## Cu5Sn (R32, #155)
vdW-DF3-opt2 results
heat of formation: 0.04 eV/atom

## Zr2CoGe2 (C2/m, #12)
GGA-PBEsol results
heat of formation: -0.83 eV/atom

## Sc2Ti2Ge2N (I4/mmm)
r²SCAN results
heat of formation: -1.20 eV/atom

## CsRb2In9 (I-4m2, #119)
GGA-PBEsol results
heat of formation: -0.14 eV/atom

## Rh8Ni (I4/mmm, #139)
r²SCAN+rVV10 results
heat of formation: 0.04 eV/atom

## TaMn2Co3 (Cmmm, #65)
MACE-MPA-0 (machine-learned potential) results
heat of formation: -0.12 eV/atom

## Ba2Mg2AlGa (Imma, #74)
WC results
remark: doubtful: it includes the strain energy of another functional's geometry
heat of formation: -0.29 eV/atom

## Mo3VSe5Te3 (Pm, #6)
LAK results
remark: doubtful: it includes the strain energy of another functional's geometry
heat of formation: -0.46 eV/atom

## Ga3N2P (P3m1, #156)
r²SCAN results
heat of formation: -0.35 eV/atom

## Ta2Mo3Fe (R-3m, #166)
MS1 results
remark: doubtful: it includes the strain energy of another functional's geometry
heat of formation: 0.06 eV/atom

## SrCu (R-3m)
optB88-vdW results
remark: doubtful: it includes the strain energy of another functional's geometry
heat of formation: -0.17 eV/atom

## FeCo4Pt5 (Pmmm)
r²SCAN-L results
remark: doubtful: it includes the strain energy of another functional's geometry
heat of formation: -0.09 eV/atom

## Ta2Ir2Au (P4/mbm, #127)
optB86b-vdW results
remark: doubtful: it includes the strain energy of another functional's geometry
heat of formation: -0.41 eV/atom

## Mg4ZnS3Se2 (Cm, #8)
GGA-PBEsol results
heat of formation: -1.21 eV/atom

## RuSn2 (I4/mcm, #140)
OFR2 results
heat of formation: -0.12 eV/atom

## NiCuSn2 (P-3m1, #164)
MACE-MPA-0 (machine-learned potential) results
heat of formation: -0.14 eV/atom

## Fr2MgF4 (I4/mmm, #139)
HSE06 results
heat of formation: -3.10 eV/atom

## BaPt3As (Cmcm, #63)
HSE06 results
remark: doubtful: it includes the strain energy of another functional's geometry
heat of formation: -0.77 eV/atom

## HgZn2SSe2 (Cm, #8)
r²SCAN results
heat of formation: -0.67 eV/atom

## LaYPdCu (F-43m, #216)
r²SCAN results
heat of formation: -0.48 eV/atom

## RaSr2Cd6As6 (P-31m, #162)
PET-MAD-S 1.6 (machine-learned potential) results
heat of formation: -0.74 eV/atom

## Ir4Ag2Rh (Cmcm)
PET-OMat-S (machine-learned potential) results
heat of formation: 0.24 eV/atom

## WMoCr (P3m1, #156)
PET-OMat-S (machine-learned potential) results
heat of formation: 0.05 eV/atom

## Ba2SrZr2PbO9 (P-3m1)
r²SCAN results
heat of formation: -3.07 eV/atom

## Cu7Al3 (C2/m, #12)
r²SCAN+D4 results
heat of formation: -0.20 eV/atom

## Ti2NbCN2 (I4/mmm, #139)
r²SCAN+D3(BJ)-ATM results
heat of formation: -1.52 eV/atom

## HCoOCl (P63mc, #186)
HSE06 results
heat of formation: -1.30 eV/atom

## In2AlPSbAs (Pm)
r²SCAN results
heat of formation: -0.36 eV/atom

## Nb3WMo2 (Cm, #8)
BEEF-vdW results
remark: doubtful: it includes the strain energy of another functional's geometry
heat of formation: -0.10 eV/atom

## TiAl4 (I4/m)
RPA@r²SCAN results
remark: doubtful: it includes the strain energy of another functional's geometry
heat of formation: -0.22 eV/atom

## Sc2BiO2 (I4/mmm, #139)
MS-B86bl results
remark: doubtful: it includes the strain energy of another functional's geometry
heat of formation: -2.50 eV/atom

## La3Cu (Pnma)
r²SCAN+SOC results
heat of formation: -0.07 eV/atom